At the r2SCAN+U shifted to the HSE06 gap level, InMnBi2O6 [P1, #1] shows a n (λ = 589 nm, E at 57° to c) of 2.33, a n (λ = 589 nm, E at 21° to b) of 2.44 and a refractive index at 589 nm for light polarized at 16° to a of 2.47.